Simulation summary

| crystal | symmetry | case | theory | relative change in the (0001) interplanar spacing [%] |
|---|---|---|---|---|
| TaV2MoCN3 | P3m1, trigonal | biaxial ε_∥ = -2.4%, (0001) plane | PBE | 1.020 |
| MgZnO2 | P3m1, trigonal | biaxial ε_∥ = +1.5%, (0001) plane | PBEsol | -1.909 |
| Sc2TeSe | P3m1, trigonal | biaxial ε_∥ = +0.8%, (0001) plane | PBE+D3(BJ) | -0.670 |
| Ti5Ge3 | P63/mcm, hexagonal | biaxial ε_∥ = +1%, (0001) plane | PBEsol | -0.385 |
| Lu3Mn3Ga2Si | P-6, hexagonal | biaxial ε_∥ = -2%, (0001) plane | PBEsol | 2.251 |
| Cd2SeTe | P3m1, trigonal | biaxial ε_∥ = +0.8%, (0001) plane | PBE | -0.628 |
| ScInGa2O6 | R3 | +3% biaxial strain in the (0001) plane | PBE | -2.327 |
| hcp La | P63/mmc, hexagonal | biaxial ε_∥ = -1.6%, (0001) plane | PBEsol | 1.002 |
| MgZn3O4 | P3m1 | +1% biaxial strain in the (0001) plane | r2SCAN | -1.078 |
| TiCoSi | P-62m, hexagonal | biaxial ε_∥ = -3%, (0001) plane | PBEsol | 2.813 |
| VSn2S6 | P-3m1, trigonal | biaxial ε_∥ = +1%, (0001) plane | PBE+D3(BJ) | -1.036 |
| nevskite (BiSe) | P-3m1 | -2.4% biaxial strain in the (0001) plane | PBE+D3(BJ) | 3.096 |
| bütschliite K2CaC2O6 | - | biaxial ε_∥ = -1%, (0001) plane | PBE | 1.030 |
| AgCrS2 | R3m, rhombohedral | biaxial ε_∥ = -3%, (0001) plane | PBEsol | 2.451 |
| Mg2HfGeO6 | R3, rhombohedral | biaxial ε_∥ = +0.75%, (0001) plane | PBE | -0.491 |
| InAl3N4 | P3m1 | -1% biaxial strain in the (0001) plane | PBEsol | 0.576 |
| IrCo2 | P-3m1, trigonal | biaxial ε_∥ = -0.8%, (0001) plane | PBEsol | 0.558 |
| Sr2HgB2O6 | R-3m, rhombohedral | biaxial ε_∥ = -1%, (0001) plane | r2SCAN | 0.896 |
| SnSi5 | P3m1, trigonal | biaxial ε_∥ = -0.5%, (0001) plane | PBE | 0.206 |
| Al5BN6 | R3, rhombohedral | biaxial ε_∥ = -0.5%, (0001) plane | PBEsol | 0.308 |
| Ti5Sn3 | P63/mcm, hexagonal | biaxial ε_∥ = +2.4%, (0001) plane | PBE | -1.002 |
| epsilon-W2C | - | biaxial ε_∥ = +3%, (0001) plane | r2SCAN | -2.853 |
| CrTiCN | R3m, rhombohedral | biaxial ε_∥ = -2%, (0001) plane | PBEsol | 1.160 |
| Hf2Zr2C3N | R-3m, rhombohedral | biaxial ε_∥ = -1.2%, (0001) plane | PBEsol | 0.684 |